Calculated properties

* Ag3SbI2Cl6 (C2/m): r2SCAN+rVV10 average Bader volume of Ag 21.3 Å³, average Bader volume of Sb 13.1 Å³, average Bader volume of I 41.6 Å³, average Bader volume of Cl 27.2 Å³
* NaV2O5 (Pmmn): r2SCAN+U average Bader volume of Na 8.4 Å³, average Bader volume of V 7.3 Å³, average Bader volume of O 14.9 Å³
* NH4Sn(C2O4)F (P21/c): r2SCAN+rVV10 average Bader volume of N 15.2 Å³, average Bader volume of H 2.5 Å³, average Bader volume of Sn 23.9 Å³, average Bader volume of C 5.1 Å³, average Bader volume of O 15.5 Å³, average Bader volume of F 15.7 Å³
* Gd2PtAl4Ge2 (I4/mmm): r2SCAN average Bader volume of Gd 19.4 Å³, average Bader volume of Pt 39.8 Å³, average Bader volume of Al 8.7 Å³, average Bader volume of Ge 30.9 Å³
* Sc2Hf2Sn2N (I4/mmm): r2SCAN average Bader volume of Sc 12.8 Å³, average Bader volume of Hf 15.7 Å³, average Bader volume of Sn 36.8 Å³, average Bader volume of N 12.3 Å³
* Pd4BiAs3 (Imm2): r2SCAN average Bader volume of Pd 17.2 Å³, average Bader volume of Bi 24.4 Å³, average Bader volume of As 18.2 Å³
* LaNpCl6 (P-6): r2SCAN+U average Bader volume of La 19.6 Å³, average Bader volume of Np 19.9 Å³, average Bader volume of Cl 27.4 Å³
* TaMnRuGe (F-43m): r2SCAN average Bader volume of Ta 12.9 Å³, average Bader volume of Mn 11.7 Å³, average Bader volume of Ru 16.6 Å³, average Bader volume of Ge 13.9 Å³
* Zr6AlN (R-3): r2SCAN average Bader volume of Zr 20.4 Å³, average Bader volume of Al 25.6 Å³, average Bader volume of N 12.3 Å³
* ZnIn5S8 (F-43m): r2SCAN average Bader volume of Zn 14.9 Å³, average Bader volume of In 16.5 Å³, average Bader volume of S 27.6 Å³
* monoclinic MnGa2S4: r2SCAN average Bader volume of Mn 11.7 Å³, average Bader volume of Ga 12.6 Å³, average Bader volume of S 27.5 Å³
* La3Rh7P4 (C2/m): r2SCAN average Bader volume of La 18.8 Å³, average Bader volume of Rh 17.2 Å³, average Bader volume of P 15.7 Å³
* LaNi2GeP (P4/nmm): r2SCAN average Bader volume of La 19.5 Å³, average Bader volume of Ni 13.0 Å³, average Bader volume of Ge 16.8 Å³, average Bader volume of P 17.8 Å³
* La8Zn2Si (C2/m): r2SCAN average Bader volume of La 30.0 Å³, average Bader volume of Zn 31.5 Å³, average Bader volume of Si 34.7 Å³
* MgMnB2O5 (P-1): r2SCAN+U average Bader volume of Mg 4.7 Å³, average Bader volume of Mn 10.2 Å³, average Bader volume of B 1.5 Å³, average Bader volume of O 14.3 Å³
* Fe2F5·2H2O (C2/c): r2SCAN+U average Bader volume of Fe 8.3 Å³, average Bader volume of O 17.2 Å³, average Bader volume of H 1.9 Å³, average Bader volume of F 14.3 Å³
* Zn11Ga17Al (Cm): r2SCAN average Bader volume of Zn 15.4 Å³, average Bader volume of Ga 17.9 Å³, average Bader volume of Al 12.2 Å³
* PrCuSb2 (P4/nmm): r2SCAN average Bader volume of Pr 21.5 Å³, average Bader volume of Cu 15.1 Å³, average Bader volume of Sb 30.6 Å³
* CuMnCr2O6 (P1): r2SCAN+U average Bader volume of Cu 8.8 Å³, average Bader volume of Mn 6.8 Å³, average Bader volume of Cr 7.6 Å³, average Bader volume of O 11.0 Å³
* YSc5Cu6 (Immm): r2SCAN average Bader volume of Y 15.9 Å³, average Bader volume of Sc 11.8 Å³, average Bader volume of Cu 22.7 Å³
* CrMn2B4 (Immm): r2SCAN average Bader volume of Cr 8.1 Å³, average Bader volume of Mn 9.0 Å³, average Bader volume of B 7.6 Å³
* Gd5CuBi3 (P63/mcm): r2SCAN+rVV10 average Bader volume of Gd 20.8 Å³, average Bader volume of Cu 23.2 Å³, average Bader volume of Bi 39.0 Å³
* CuGaAl6 (P4/mmm): r2SCAN average Bader volume of Cu 17.2 Å³, average Bader volume of Ga 20.0 Å³, average Bader volume of Al 14.3 Å³
* MnNi2AgN (P4/mmm): r2SCAN average Bader volume of Mn 10.0 Å³, average Bader volume of Ni 11.0 Å³, average Bader volume of Ag 17.2 Å³, average Bader volume of N 8.6 Å³